Relaxed structures from a DFT study of interstitial Ga near the interface of amorphous Al2O3 on amorphous InGa3Zn2O8

They can include metastable forms and reference structures, such as a clean host or a free molecule. Learned potentials proposed many of the starting structures, and made any amorphous part.

A periodic cell (Al52Ga31In10O158Zn20, charge +3), relaxed in r2SCAN:
271
Lattice="11 0 0 0 11 0 0 0 25.3497" pbc="T T T"
Ga 8.454 3.797 0.147
O 7.87 9.383 0.228
O 0.329 9.909 0.234
In 2.603 3.902 0.364
Zn 7.41 0.311 0.595
Zn 3.677 0.737 0.677
O 5.961 7.131 0.847
Ga 5.623 5.127 0.898
Ga 9.623 9.108 0.866
O 3.773 5.486 1.12
Ga 3.242 7.275 1.066
O 5.827 3.174 1.186
O 8.955 5.365 1.151
In 10.944 6.157 1.176
O 1.449 7.739 1.245
O 9.214 2.708 1.454
Zn 0.171 2.873 1.625
O 0.5 0.956 1.705
O 3.028 2.346 1.718
Zn 1.493 9.879 1.844
O 3.369 10.179 1.793
O 9.073 10.514 2.11
O 6.406 0.498 2.252
O 9.872 7.782 2.281
O 0.782 4.538 2.401
Ga 6.138 2.238 2.699
Zn 8.376 6.412 2.729
Ga 5.756 7.283 2.71
O 6.055 5.435 2.792
O 4 7.791 2.773
Ga 10.347 0.421 3.064
Zn 9.035 3.636 3.059
O 7.304 7.963 3.303
In 7.388 10.012 3.371
Ga 2.893 2.114 3.511
Ga 3.921 10.034 3.503
O 0.452 9.869 3.582
O 4.718 2.636 3.945
O 7.42 2.76 3.948
Ga 10.754 8.123 3.869
Zn 4.784 4.711 3.984
O 1.047 6.823 3.979
O 9.038 5.201 4.13
O 2.891 0.452 4.233
O 10.053 1.892 4.163
Ga 1.272 4.938 4.15
Zn 2.873 7.267 4.376
O 5.528 10.015 4.387
O 1.828 3.097 4.628
O 3.189 5.38 4.87
O 8.629 10.81 4.863
O 3.193 9.007 5.11
Zn 1.646 10.32 5.133
Ga 8.258 1.598 5.169
O 9.973 8.055 5.513
Ga 5.395 2.545 5.724
Zn 10.847 2.83 5.691
In 7.894 4.572 5.708
O 5.602 7.339 5.655
O 5.817 4.405 5.76
O 0.447 4.746 5.882
Ga 4.98 9.08 5.89
O 6.711 1.451 6.3
O 8.933 2.859 6.448
Zn 10.527 6.377 6.424
Zn 4.622 5.939 6.535
In 9.193 9.736 6.545
O 0.425 10.268 6.593
In 2.349 3.894 6.681
O 3.942 2.446 6.834
Ga 7.038 7.217 7.003
O 7.221 9.045 6.956
O 8.529 6.08 7.051
O 0.883 2.419 7.397
O 1.204 7.042 7.391
O 4.766 10.01 7.454
Ga 0.606 8.688 7.724
Zn 1.287 0.531 7.805
O 3.511 5.162 7.906
O 8.495 0.134 8.127
O 5.868 6.452 8.163
Ga 6.54 10.378 8.15
In 7.803 2.212 8.327
O 9.867 8.789 8.364
Ga 4.366 1.764 8.5
O 6.884 4.04 8.644
Zn 2.539 6.699 8.804
O 3.034 0.579 8.859
O 6.01 1.078 8.88
O 1.613 9.586 8.904
Ga 3.492 9.706 8.915
Ga 5.208 4.75 9.033
Ga 0.11 2.789 9.089
Zn 8.493 5.213 9.134
O 3.931 8.008 9.237
O 9.403 3.337 9.387
O 10.998 0.905 9.562
O 4.269 3.169 9.676
O 1.409 3.912 9.766
O 10.291 6.231 9.817
Ga 9.385 10.914 9.821
Ga 9.449 7.856 9.911
O 6.486 9.659 9.861
O 7.856 6.94 10.017
In 5.837 7.667 10.073
Zn 1.609 0.064 10.37
O 8.17 1.103 10.592
O 4.981 5.727 10.563
Ga 2.821 3.223 10.798
O 2.078 6.753 10.818
Zn 6.367 0.312 10.857
O 9.744 9.439 10.949
O 2.939 9.836 11.144
In 0.469 5.311 11.189
O 2.23 1.613 11.444
In 9.081 2.611 11.7
Ga 3.686 6.111 11.744
Ga 2.152 8.373 11.913
Zn 7.716 6.346 12.002
O 5.186 1.091 12.12
O 10.912 3.476 12.086
O 3.069 4.412 12.193
O 8.191 4.511 12.152
O 6.07 7.463 12.172
Zn 3.561 0.196 12.473
O 10.194 0.954 12.783
Ga 0.948 1.46 12.824
Ga 9.85 9.191 12.868
O 3.427 7.48 12.959
O 8.535 7.903 13.044
O 0.6 8.359 12.959
O 0.488 5.667 13.261
O 1.903 10.952 13.45
Ga 6.144 1.853 13.471
Ga 6.763 8.465 13.538
O 7.993 2.119 13.62
O 5.969 3.686 13.626
Zn 4.102 4.056 13.766
Al 7.813 4.08 13.842
O 6.636 10.258 13.794
Al 0.142 4.056 13.896
O 1.336 2.725 14.017
Al 0.679 7.074 14.253
O 9.737 10.042 14.492
Ga 9.422 0.935 14.618
O 9.503 3.988 14.598
O 7.499 5.642 14.732
Al 3.76 7.515 14.803
O 4.225 5.716 14.932
O 5.798 7.667 15.025
O 3.417 9.322 15.046
Al 2.034 10.464 15.126
O 5.518 1.421 15.19
O 2.1 6.811 15.204
O 10.362 7.299 15.357
Al 6.499 10.932 15.395
O 3.298 3.443 15.512
Al 5.888 5.833 15.581
Al 8.785 6.525 15.7
Al 1.508 2.509 15.801
O 0.843 4.312 15.769
Al 2.541 5.151 15.814
O 10.559 1.91 15.884
O 8.1 0.411 15.963
O 2.342 0.951 16.011
Al 9.998 9.004 15.994
O 0.742 9.643 16.035
O 8.3 8.246 16.077
Al 4.804 2.756 16.207
Al 9.827 3.569 16.382
O 5.852 4.176 16.455
O 5.778 9.818 16.515
Al 6.644 8.241 16.72
Al 4.114 9.367 16.695
O 9.039 5.209 16.904
O 4.096 7.643 16.941
O 8.141 2.904 16.974
O 6.74 6.407 17.146
Al 7.368 4.466 17.352
Al 8.063 1.254 17.519
O 2.655 5.317 17.559
O 2.993 10.207 17.641
O 4.377 1.992 17.69
O 1.637 2.59 17.735
Al 1.239 9.633 17.761
Al 2.774 1.035 17.9
Al 2.963 6.981 18.125
O 10.289 9.14 18.084
O 10.419 3.492 18.175
O 1.507 7.969 18.231
O 6.618 0.646 18.326
Al 1.321 4.349 18.35
O 6.955 8.569 18.447
O 9.468 0.847 18.51
Al 0.031 1.826 18.527
O 1.019 0.232 18.56
O 0.246 5.736 18.606
Al 9.576 5.076 18.934
Al 7.366 6.872 18.915
Al 10.868 7.449 18.95
O 7.608 4.815 19.072
O 9.113 6.885 19.066
Al 5.22 1.587 19.218
Al 9.572 10.263 19.339
Al 6.493 10.093 19.359
O 3.487 0.948 19.679
O 3.596 6.811 19.746
O 4.862 9.363 19.68
O 2.07 4.239 20.04
O 6.054 2.946 20.125
O 6.101 6.483 20.107
O 0.615 1.914 20.233
O 8.071 10.079 20.221
Al 1.137 0.163 20.455
Al 6.28 4.734 20.504
O 5.825 0.489 20.624
O 2.247 9.737 20.599
O 9.903 4.699 20.659
O 0.296 7.509 20.675
Al 5.036 7.851 20.658
Al 3.914 10.493 20.673
Al 3.085 5.515 20.804
O 10.581 10.341 20.751
Al 1.486 3.027 21.215
Al 6.686 1.844 21.448
O 4.519 4.668 21.438
Al 0.181 5.816 21.501
Al 1.855 8.14 21.517
O 6.354 8.589 21.701
O 8.369 2.33 21.931
O 1.927 6.253 21.9
O 3.719 8.133 21.923
Al 7.74 9.563 21.884
O 7.317 4.877 22.016
Al 8.992 4.177 22.102
O 2.85 2.438 22.243
O 1.156 0.408 22.267
O 0.606 3.996 22.351
O 4.06 10.905 22.494
Al 4.275 3.398 22.645
Al 10.77 10.179 22.556
O 9.245 9.06 22.696
O 5.753 2.446 22.835
O 9.965 6.002 22.784
O 7.251 0.07 22.878
Al 2.634 0.815 23.03
O 0.949 8.826 23.029
Al 8.584 1.349 23.421
Al 6.718 5.754 23.435
Al 9.406 7.466 23.486
Al 4.302 7.896 23.536
Al 5.521 10.759 23.515
O 5.168 6.417 23.67
O 10.093 0.489 23.851
O 9.413 3.716 23.876
Al 0.168 3.993 24.011
O 7.747 7.096 23.989
O 5.458 9.126 24.221
O 4.184 3.479 24.419
O 2.25 0.55 24.702
Al 5.842 2.589 24.725
O 2.963 7.998 24.703
O 7.645 1.943 24.826
O 6.774 4.524 24.784
Al 1.139 8.406 24.767
O 5.302 0.829 24.932
O 0.698 2.618 25.022
O 1.034 5.173 25.003
O 10.365 7.707 24.972
Al 6.736 8.165 24.985
Al 0.509 0.766 25.15

A periodic cell (Al52Ga31In10O158Zn20, charge +4, net moment 1 μB), relaxed in r2SCAN:
271
Lattice="11 0 0 0 11 0 0 0 25.3497" pbc="T T T"
Ga 8.405 3.896 0.214
O 7.868 9.405 0.251
O 0.248 9.969 0.276
Zn 3.528 0.9 0.54
In 2.522 4.037 0.461
Zn 7.432 0.296 0.706
Ga 9.594 9.141 0.949
Ga 5.571 5.279 0.967
O 5.846 7.238 0.988
Ga 3.26 7.432 1.102
O 5.761 3.182 1.22
O 8.949 5.459 1.189
O 3.715 5.601 1.191
In 10.948 6.218 1.213
O 1.426 7.817 1.241
O 3.344 10.172 1.396
O 9.074 2.811 1.549
O 2.956 2.389 1.678
Zn 0.017 2.901 1.698
O 0.403 0.993 1.769
Zn 1.501 9.994 1.865
O 6.093 0.259 2.245
O 8.947 10.619 2.155
O 0.855 4.527 2.314
O 9.865 7.831 2.356
Ga 6.035 2.088 2.616
O 6.009 5.488 2.832
Zn 8.338 6.45 2.798
O 3.936 8.046 2.79
Ga 4.311 10.223 2.907
Ga 5.635 7.316 3.102
Ga 10.285 0.425 3.169
Zn 8.759 3.704 3.176
Ga 2.836 2.021 3.448
O 7.298 7.986 3.353
O 0.442 9.894 3.567
In 7.407 10.002 3.561
O 7.354 2.445 3.829
O 1.159 6.789 3.848
O 3.008 0.25 3.88
O 4.664 2.51 3.88
Zn 4.8 4.543 3.905
Ga 10.875 8.093 3.886
Ga 1.363 4.892 4.059
O 10.061 1.974 4.224
O 8.821 5.226 4.27
O 5.426 9.927 4.324
Zn 2.935 7.27 4.464
O 1.803 2.953 4.594
O 3.191 5.223 4.765
O 8.838 10.791 4.892
Zn 1.789 10.303 4.98
O 5.054 7.348 5.115
Ga 8.375 1.626 5.158
Ga 5.476 2.434 5.588
O 5.941 4.223 5.613
O 10.305 8.044 5.612
O 2.786 8.8 5.728
Zn 10.844 2.933 5.755
O 0.578 4.752 5.786
Ga 4.638 9.066 5.756
O 6.732 1.178 6.044
In 7.909 4.934 6.118
Zn 4.849 5.876 6.301
O 8.825 2.907 6.511
In 2.498 3.968 6.554
Zn 10.79 6.341 6.599
In 9.486 9.686 6.604
O 0.706 10.381 6.611
O 4.03 2.436 6.747
O 7.362 9.174 6.806
O 4.869 10.349 7.067
O 1.016 2.545 7.418
O 6.451 5.998 7.446
Ga 6.668 10.851 7.352
O 9.16 5.894 7.476
O 1.396 6.915 7.539
Ga 1.233 8.716 7.472
Zn 1.625 0.706 7.606
O 3.779 5.199 7.798
Ga 6.77 7.74 7.777
O 8.679 0.2 8.035
Ga 4.46 1.878 8.446
O 4.973 8.052 8.362
O 10.39 8.926 8.405
In 8.045 2.305 8.474
O 6.176 1.195 8.662
Ga 4.112 9.771 8.699
O 3.177 0.635 8.789
O 2.359 9.224 8.812
Ga 5.369 4.841 8.941
Zn 2.788 6.646 8.887
O 7.068 4.075 9.07
Ga 0.379 2.735 9.179
Zn 8.76 5.116 9.174
O 7.683 7.859 9.432
O 9.669 3.29 9.508
O 0.247 0.837 9.561
O 4.439 3.257 9.654
Ga 9.523 8.011 9.726
Ga 9.587 10.947 9.722
O 1.567 3.988 9.844
O 5.393 10.004 10.094
O 4.792 6.127 10.208
Zn 1.89 10.868 10.184
In 5.827 8.04 10.419
O 8.258 1.103 10.5
O 9.741 6.333 10.495
Zn 6.347 0.571 10.66
O 1.934 6.854 10.686
Ga 3.016 3.277 10.823
O 9.747 9.501 10.931
In 0.556 5.372 11.195
O 2.899 9.725 11.322
O 2.345 1.654 11.386
In 9.156 2.579 11.723
Ga 2.147 8.217 11.935
Ga 4.393 6.107 12.018
O 5.216 1.179 12.108
O 10.957 3.535 12.085
Zn 8.332 6.265 12.06
O 8.163 4.419 12.184
O 3.464 4.498 12.157
O 6.121 7.094 12.27
Zn 3.625 0.15 12.417
O 10.268 1.008 12.8
Ga 1.053 1.497 12.755
Ga 9.903 9.224 12.805
O 3.499 7.406 12.988
O 8.531 7.927 12.958
O 0.601 8.345 13.029
O 0.486 5.678 13.297
O 1.953 0.034 13.469
Ga 6.14 1.883 13.481
O 7.998 2.082 13.628
Ga 6.805 8.298 13.644
O 5.965 3.707 13.737
O 6.571 10.086 13.787
Zn 4.027 3.94 13.866
Al 7.81 4.045 13.887
Al 0.145 4.053 13.892
O 1.38 2.76 14.009
Al 0.644 7.071 14.313
O 9.687 10.033 14.437
Ga 9.432 0.936 14.602
O 9.506 3.969 14.612
O 7.508 5.628 14.767
Al 3.726 7.483 14.852
O 4.194 5.67 14.988
O 5.763 7.59 15.06
O 3.368 9.288 15.068
Al 2.006 10.461 15.102
O 5.52 1.373 15.184
O 2.071 6.789 15.252
O 10.31 7.284 15.407
Al 6.485 10.858 15.35
O 3.283 3.401 15.585
Al 5.872 5.759 15.611
Al 1.487 2.474 15.806
O 0.815 4.285 15.811
Al 8.741 6.506 15.792
O 8.081 0.365 15.946
O 10.56 1.893 15.889
Al 2.512 5.122 15.852
O 2.316 0.918 16.041
O 8.229 8.248 16.042
Al 9.937 9.018 15.953
O 0.686 9.649 16.017
Al 4.812 2.697 16.229
Al 9.836 3.557 16.393
O 5.841 4.131 16.513
O 5.746 9.794 16.519
Al 6.587 8.211 16.749
Al 4.075 9.368 16.704
O 8.143 2.872 16.976
O 9.035 5.182 16.96
O 4.077 7.636 16.955
O 6.749 6.377 17.163
Al 7.362 4.415 17.395
Al 8.028 1.213 17.504
O 2.593 5.309 17.596
O 4.354 1.943 17.698
Al 1.191 9.625 17.739
O 2.949 10.173 17.672
O 1.603 2.561 17.75
Al 2.739 1.011 17.913
Al 2.922 6.982 18.118
O 10.227 9.111 18.079
O 10.403 3.485 18.206
O 1.443 7.948 18.218
O 6.592 0.632 18.352
Al 1.274 4.309 18.372
O 9.431 0.819 18.505
Al 10.995 1.799 18.528
O 6.927 8.541 18.467
O 0.971 0.204 18.568
O 0.215 5.709 18.752
Al 7.322 6.841 18.947
Al 10.807 7.437 18.883
Al 9.525 5.029 19.003
O 7.582 4.787 19.112
O 9.081 6.864 19.111
Al 5.178 1.58 19.234
Al 9.514 10.241 19.346
Al 6.452 10.074 19.369
O 3.428 0.952 19.69
O 3.562 6.814 19.728
O 4.822 9.352 19.698
O 2.025 4.194 20.05
O 6.038 6.452 20.105
O 0.548 1.9 20.239
O 5.982 2.938 20.164
O 8.019 10.079 20.25
Al 1.093 0.144 20.447
O 5.738 0.477 20.641
Al 6.189 4.721 20.554
O 2.238 9.746 20.624
O 9.789 4.635 20.741
Al 3.025 5.502 20.734
O 0.243 7.546 20.691
Al 4.989 7.834 20.669
O 10.562 10.247 20.736
Al 3.911 10.525 20.69
Al 1.428 3.001 21.239
Al 6.577 1.822 21.51
O 4.416 4.688 21.464
Al 0.045 5.708 21.576
Al 1.866 8.253 21.606
O 1.762 6.343 21.704
O 6.311 8.541 21.701
Al 7.663 9.554 21.915
O 8.267 2.301 21.981
O 3.678 8.079 21.958
Al 8.818 4.086 22.142
O 7.212 4.884 22.065
O 1.075 0.424 22.234
O 2.798 2.436 22.25
O 0.61 4.049 22.386
O 3.991 10.892 22.523
Al 10.697 10.207 22.581
Al 4.186 3.434 22.709
O 9.181 9.081 22.715
O 9.91 6.097 22.818
O 7.142 0.075 22.88
O 5.682 2.508 22.875
Al 2.55 0.817 23.013
O 0.903 8.87 23.054
Al 8.469 1.308 23.476
Al 6.663 5.781 23.502
Al 9.328 7.515 23.573
Al 4.283 7.897 23.581
Al 5.436 10.768 23.584
O 5.093 6.391 23.724
O 10.009 0.498 23.843
O 9.32 3.787 23.892
Al 0.088 4.017 24.049
O 7.67 7.127 24.072
O 5.439 9.127 24.248
O 4.082 3.524 24.47
O 2.085 0.611 24.652
O 2.91 8.02 24.682
Al 5.771 2.636 24.782
Al 1.096 8.464 24.821
O 5.204 0.891 24.922
O 7.579 1.914 24.892
O 6.721 4.569 24.866
O 0.97 5.229 24.976
O 10.324 7.761 25.019
O 0.522 2.65 25.078
Al 6.683 8.193 25.12
Al 0.388 0.817 25.193

A periodic cell (Al52Ga31In10O158Zn20, charge +4, net moment 1 μB), relaxed in r2SCAN:
271
Lattice="11 0 0 0 11 0 0 0 25.3497" pbc="T T T"
Ga 8.431 3.793 0.15
O 7.905 9.41 0.22
O 0.29 9.911 0.217
In 2.593 3.974 0.432
Zn 7.671 0.4 0.728
Zn 3.617 0.772 0.683
Ga 9.623 9.092 0.886
Ga 5.638 5.219 0.983
O 5.967 7.169 0.993
Ga 3.258 7.342 1.091
O 5.806 3.222 1.215
O 8.963 5.329 1.201
O 3.772 5.544 1.163
In 10.948 6.155 1.189
O 1.435 7.746 1.233
O 9.156 2.684 1.468
Zn 0.123 2.854 1.645
O 0.47 0.944 1.706
O 3.007 2.374 1.713
O 3.326 10.16 1.696
Zn 1.456 9.908 1.837
O 9.058 10.543 2.099
O 6.44 0.506 2.225
O 9.87 7.772 2.282
O 0.812 4.513 2.36
Ga 6.136 2.228 2.686
Zn 8.331 6.449 2.725
O 3.947 7.874 2.778
O 6.054 5.45 2.878
Zn 8.953 3.709 3.034
Ga 10.34 0.404 3.094
Ga 5.683 7.287 3.052
O 7.322 7.987 3.347
Ga 3.854 9.944 3.415
In 7.36 10.024 3.399
Ga 2.9 2.091 3.497
O 0.415 9.85 3.561
O 7.416 2.74 3.942
Ga 10.778 8.085 3.866
O 4.73 2.598 3.954
Zn 4.79 4.65 4.012
O 1.073 6.792 3.974
O 2.857 0.409 4.119
Ga 1.296 4.9 4.116
O 10.078 1.892 4.169
O 9.024 5.242 4.152
O 5.465 10.017 4.315
Zn 2.922 7.218 4.464
O 1.796 3.013 4.615
O 3.141 5.252 4.804
O 8.674 10.796 4.854
Ga 8.337 1.613 5.121
O 3.071 9.04 5.096
Zn 1.611 10.367 5.094
O 5.163 7.316 5.154
O 10.013 8.015 5.519
Ga 5.505 2.511 5.689
Zn 10.937 2.794 5.701
O 5.918 4.374 5.78
In 7.977 4.673 5.805
Ga 4.886 9.041 5.782
O 0.509 4.711 5.874
O 6.812 1.4 6.284
O 8.995 2.877 6.44
Zn 10.691 6.381 6.402
Zn 4.842 6.014 6.481
In 9.282 9.72 6.536
In 2.473 3.916 6.584
O 0.431 10.3 6.581
O 4.036 2.434 6.796
O 7.304 8.971 6.969
O 8.822 5.971 7.288
O 4.821 10.033 7.304
O 1.029 2.396 7.427
O 1.317 7.024 7.367
Ga 7.577 7.302 7.707
Ga 0.805 8.708 7.67
Zn 1.491 0.514 7.77
O 3.659 5.171 7.818
O 5.986 6.467 8.001
Ga 6.543 10.391 8.049
O 8.558 0.052 8.195
In 7.905 2.195 8.231
O 10.07 8.65 8.323
Ga 4.47 1.836 8.479
O 7.015 4.054 8.679
O 1.825 9.727 8.732
O 6.134 1.143 8.801
Zn 2.613 6.625 8.812
Ga 5.301 4.779 8.924
Ga 3.752 9.762 8.938
O 3.234 0.626 8.962
Ga 0.277 2.75 9.116
O 3.922 7.986 9.145
Zn 8.678 5.015 9.164
O 9.532 3.227 9.398
O 7.796 7.632 9.552
O 0.109 0.912 9.658
O 4.393 3.23 9.663
O 1.483 3.981 9.811
O 5.844 9.815 9.77
Ga 9.57 7.952 9.931
Ga 9.48 10.994 9.869
In 5.76 7.717 10.047
Zn 1.758 0.074 10.356
O 4.976 5.793 10.409
O 9.733 6.179 10.453
O 1.684 6.941 10.588
O 8.185 1.056 10.66
Zn 6.319 0.44 10.759
Ga 2.966 3.329 10.805
O 9.866 9.498 10.961
In 0.533 5.341 11.227
O 2.95 9.781 11.184
O 2.308 1.716 11.442
In 9.111 2.584 11.717
Ga 2.18 8.233 11.816
Zn 8.13 6.288 11.984
O 5.179 1.107 12.128
O 10.928 3.497 12.107
Ga 4.463 6.077 12.115
O 8.124 4.421 12.155
O 3.317 4.543 12.178
O 6.141 7.159 12.201
Zn 3.572 0.157 12.466
O 10.232 1.005 12.823
Ga 0.994 1.547 12.78
O 3.49 7.432 12.926
O 8.554 7.932 12.923
Ga 9.943 9.207 12.853
O 0.663 8.367 13.004
O 0.489 5.67 13.306
O 1.898 0.026 13.439
Ga 6.121 1.882 13.461
O 7.969 2.111 13.645
Ga 6.794 8.347 13.55
O 5.915 3.71 13.666
Zn 3.968 3.905 13.831
O 6.606 10.133 13.767
Al 7.79 4.046 13.865
Al 0.132 4.062 13.916
O 1.382 2.781 14.031
Al 0.681 7.087 14.276
O 9.71 10.031 14.468
Ga 9.427 0.937 14.612
O 9.492 3.982 14.611
O 7.504 5.629 14.737
Al 3.738 7.506 14.804
O 4.212 5.687 14.909
O 5.782 7.618 15.01
O 3.385 9.315 15.028
Al 2.001 10.466 15.086
O 5.516 1.386 15.173
O 2.096 6.803 15.228
Al 6.499 10.88 15.34
O 10.342 7.289 15.369
O 3.285 3.42 15.586
Al 5.875 5.785 15.577
Al 8.772 6.499 15.733
Al 1.487 2.484 15.819
O 0.818 4.3 15.826
Al 2.52 5.14 15.832
O 8.089 0.384 15.944
O 10.563 1.905 15.884
O 2.321 0.925 16.021
O 8.266 8.229 16.045
Al 9.965 9.003 15.97
O 0.714 9.641 16.021
Al 4.817 2.714 16.216
Al 9.83 3.56 16.394
O 5.851 4.145 16.469
O 5.767 9.8 16.494
Al 6.614 8.216 16.718
Al 4.096 9.378 16.668
O 9.04 5.196 16.937
O 4.088 7.647 16.915
O 8.145 2.884 16.981
O 6.734 6.383 17.144
Al 7.362 4.44 17.37
Al 8.047 1.224 17.507
O 2.619 5.322 17.574
O 4.37 1.954 17.687
O 1.618 2.561 17.748
Al 1.224 9.629 17.74
O 2.98 10.18 17.652
Al 2.76 1.013 17.906
Al 2.953 6.993 18.1
O 10.252 9.113 18.074
O 10.415 3.484 18.197
O 1.471 7.953 18.216
O 6.61 0.631 18.338
Al 1.295 4.319 18.347
O 6.949 8.549 18.441
O 9.454 0.823 18.506
Al 0.016 1.804 18.542
O 1.001 0.207 18.569
O 0.233 5.712 18.723
Al 7.341 6.85 18.924
Al 10.828 7.437 18.871
Al 9.541 5.032 18.983
O 7.598 4.798 19.088
O 9.101 6.867 19.102
Al 5.202 1.581 19.22
Al 9.545 10.245 19.347
Al 6.481 10.074 19.355
O 3.457 0.95 19.681
O 3.596 6.818 19.71
O 4.856 9.35 19.698
O 2.06 4.192 20.022
O 6.012 2.94 20.141
O 6.069 6.46 20.097
O 8.047 10.07 20.241
O 0.583 1.893 20.251
Al 1.136 0.143 20.459
Al 6.225 4.724 20.534
O 5.77 0.478 20.625
O 2.276 9.741 20.614
O 9.829 4.617 20.709
Al 3.061 5.499 20.708
O 0.265 7.534 20.677
Al 5.022 7.834 20.67
O 10.596 10.258 20.738
Al 3.952 10.527 20.691
Al 1.485 2.999 21.223
O 4.447 4.68 21.442
Al 6.61 1.824 21.485
Al 0.079 5.696 21.544
Al 1.905 8.242 21.584
O 1.793 6.338 21.675
O 6.338 8.537 21.709
O 8.303 2.3 21.943
Al 7.693 9.547 21.911
O 7.247 4.88 22.044
O 3.708 8.067 21.955
Al 8.862 4.098 22.123
O 2.837 2.416 22.247
O 1.135 0.395 22.261
O 0.671 4.056 22.361
O 4.047 10.876 22.52
Al 10.739 10.184 22.577
Al 4.228 3.421 22.683
O 9.219 9.061 22.696
O 9.912 6.058 22.773
O 7.184 0.066 22.875
O 5.715 2.488 22.854
Al 2.616 0.798 23.045
O 0.937 8.831 23.033
Al 8.515 1.303 23.429
Al 6.69 5.768 23.49
Al 9.351 7.484 23.532
Al 4.318 7.891 23.578
Al 5.481 10.764 23.607
O 5.122 6.384 23.709
O 10.048 0.483 23.83
O 9.394 3.743 23.856
Al 0.156 3.977 24.022
O 7.701 7.115 24.053
O 5.462 9.116 24.267
O 4.131 3.518 24.44
O 2.195 0.547 24.696
O 2.946 8.004 24.694
O 7.616 1.943 24.829
Al 5.787 2.621 24.77
O 6.767 4.542 24.824
Al 1.125 8.404 24.792
O 5.204 0.894 24.927
O 0.628 2.606 25.028
O 1.017 5.18 24.982
O 10.357 7.696 24.978
Al 6.726 8.184 25.114
Al 0.473 0.769 25.161
